{"formula": "orthorhombic Sc4Sb3Se", "sg": "Cmmm", "case": "neutral Sb(Sc) defect (next to 4 Sb and 2 Se), 32-atom cell, chemical potentials of the pure elements", "xc": "SevenNet-l3i5 (machine-learned potential)", "E_form [eV]": 2.83}
{"formula": "HfTiS2Se2", "sg": "Pm", "case": "sheet, 2 layers", "xc": "r2SCAN+D3(BJ)", "E_vac − E_CBM [eV]": 5.50}
{"formula": "TaRu5Si4", "case": "(101) slab, about 9 Å thick, orientation given in the ordered crystal's axes, with iridium in place of the outermost ruthenium", "xc": "DFT (PBEsol)", "density of states N(E) averaged over approximately EF ± 0.2 eV [states/eV per atom]": 0.404}
{"formula": "perovskite SrHfS3(100) surface", "case": "3.5-Å-thick slab", "xc": "vdW-DF3-opt1", "valence band maximum below the vacuum level [eV]": 5.28}
{"formula": "hexagonal CoCuSn2(11-20) surface", "sg": "P-6m2", "case": "8.0-Å-thick slab", "xc": "DFT (PBEsol)", "net magnetic moment μ [μ_B/atom]": 0.08}
{"formula": "monoclinic ScAl2B3N6", "sg": "Cm", "xc": "DFT (r2SCAN)", "length of lattice vector a [Å]": 10.97, "unit cell dimension b [Å]": 2.879, "cell parameter along the c axis [Å]": 6.698}
{"formula": "Bi2Se2Te", "sg": "Immm", "case": "(100) surface, 10.6 Å film", "xc": "HISS+SOC", "E_vac − E_CBM [eV]": 5.04}
{"formula": "monoclinic Ta2Se3(010) surface", "sg": "P2_1/m", "case": "10.1-Å-thick slab", "xc": "DFT (PBEsol)", "remark": "doubtful: this method may have relaxed the cell to another structure than the given one", "surface energy σ [J/m^2]": 0.99}
{"formula": "tetragonal La2Pd3AuGa4", "sg": "P-4m2", "case": "neutral V(Ga) defect (site 2 of 3), 30-atom cell, chemical potentials of the pure elements", "xc": "DFT (PBEsol)", "E_form [eV]": 1.76}
{"formula": "Hf3TiPd2", "sg": "P4mm", "case": "neutral Pd vacancy (8-fold site), 24-atom cell, from the pure elements", "xc": "SOGGA", "remark": "doubtful: it includes the strain energy of another functional's geometry", "E_form [eV]": 2.70}
{"formula": "orthorhombic WAlO4", "sg": "Cmmm", "case": "Si(O) defect (next to 1 Al and 2 W), with 25% silicon", "xc": "DFT (r2SCAN)", "length of lattice vector a [Å]": 6.389, "unit cell dimension b [Å]": 8.151, "cell parameter along the c axis [Å]": 2.766, "mean distance between the dopant and its 3 nearest neighbours [Å]": 2.550, "relative variation of the volume per atom [%]": 21.29}
{"formula": "rutile IrO2", "case": "neutral V(O) defect, in the iridium-rich limit, using a cell of 24 atoms", "xc": "DFT (PBEsol)", "E_form [eV]": 2.25}
{"formula": "Y3GaSi3", "sg": "Imm2", "case": "(100) surface, 9.7 Å film", "xc": "DFT (PBEsol)", "density of states N(E) averaged over approximately EF ± 0.2 eV [states/eV per atom]": 0.664}
{"formula": "hexagonal La2Ni2GeSi(11-20) surface", "sg": "P-6m2", "case": "6.1-Å-thick slab", "xc": "HISS", "vacuum work function [eV]": 3.33}
{"formula": "orthorhombic La3Co(001) surface", "sg": "Pnma", "case": "6.5-Å-thick slab", "xc": "AM05", "vacuum work function [eV]": 1.59}
{"formula": "La4Zn3Si5", "sg": "P-6m2", "case": "Ag substituting for Zn (site 1 of 2), 1 in 9", "xc": "mBEEF", "density of states N(E) averaged over approximately EF ± 0.4 eV [states/eV per atom]": 0.438}
{"formula": "La2PbSnO6", "sg": "R3", "case": "Cl substituting for O (3-fold site), 1 in 24", "xc": "DFT (r2SCAN)", "length of lattice vector a [Å]": 6.108, "cell parameter along the c axis [Å]": 15.74, "mean dopant–nearest-neighbour distance [Å]": 2.652, "relative variation of the volume per atom [%]": 3.917}
{"formula": "hexagonal Mn4AuSiC2", "sg": "P-6m2", "case": "neutral Si(Au) defect, simulation box of 32 atoms", "xc": "PBEsol+DMFT", "largest paramagnetic-state d-shell local moment at long times [μ_B]": 2.426, "maximum instantaneous local moment of a d shell [μ_B]": 2.875}
{"formula": "monoclinic Mg3Zn2", "sg": "C2/m", "case": "Cd(Zn) defect, 1 of 12 replaced", "xc": "DFT (r2SCAN)", "ΔE_sub [eV]": 0.11}
{"formula": "NbRu2Cu", "sg": "P4/mmm", "case": "neutral Cu-on-Nb antisite, 32-atom cell", "xc": "DFT (r2SCAN)", "mean outward NN displacement Δr around the defect [Å]": -0.031, "largest atomic shift in the host crystal [Å]": 0.034}
{"formula": "trigonal SrPtWO6", "sg": "P312", "case": "neutral F(i) defect, simulation box of 27 atoms", "xc": "MGGAC", "total spin magnetic moment of the cell [μ_B]": 1.001, "maximum local spin moment [μ_B]": 0.452}
{"formula": "monoclinic Pt3Sn4", "sg": "C2/m", "xc": "PET-OMat-S (machine-learned potential)", "E_form [eV/atom]": -0.48}
{"formula": "hexagonal ScAl2(10-10) surface", "sg": "P6_3/mmc", "case": "4.6-Å-thick slab", "xc": "DFT (PBEsol)", "surface energy σ [J/m^2]": 1.41}
{"formula": "monoclinic MgZn2Te3(010) surface", "sg": "Cc", "case": "6.6-Å-thick slab", "xc": "hybrid DFT (HSE06)", "valence band maximum below the vacuum level [eV]": 5.79}
{"formula": "monoclinic MgMoF6", "sg": "C2/m", "case": "S(F) defect (site 1 of 2), 1 of 24 replaced", "xc": "rVV10", "total spin magnetic moment of the cell [μ_B]": 7, "maximum local spin moment [μ_B]": 1.267}
{"formula": "tetragonal CaPdBN", "sg": "P4/nmm", "case": "Ba(Ca) defect, 1 of 16 replaced", "xc": "DFT (PBEsol)", "ΔE_sub [eV]": 1.09}
{"formula": "rhombohedral Be4SeO7", "sg": "R3", "xc": "MACE-MPA-0 (machine-learned potential)", "remark": "doubtful: the cell and its end members may not have kept one structure", "energy of mixing ΔE_mix (reference states: BeO2 and BeSe2, both in space group Pa-3) [meV/atom]": -10.71}
{"formula": "Zn5HgSe6", "sg": "P1", "xc": "rev-vdW-DF2", "E_form [eV/atom]": -0.46}
{"formula": "Si2Se", "case": "sheet", "xc": "HISS", "E_vac − E_CBM [eV]": 4.52}
{"formula": "hexagonal YNi6Ge6(10-11) surface", "sg": "P6/mmm", "case": "11.5-Å-thick slab", "xc": "HISS", "density of states N(E) averaged over approximately EF ± 0.2 eV [states/eV per atom]": 0.322}
{"formula": "hexagonal CaPd4Al6", "sg": "P-6m2", "case": "Pt(Pd) defect (9-fold site), 1 of 12 replaced", "xc": "SevenNet-l3i5 (machine-learned potential)", "ΔE_sub [eV]": -0.96}
{"formula": "monoclinic K4Pt2Te3Se", "sg": "Cm", "xc": "hybrid DFT (HSE06)", "average nearest-neighbor distance around Te (CN = 2) [Å]": 2.635, "average nearest-neighbor distance around Se (CN = 2) [Å]": 2.511}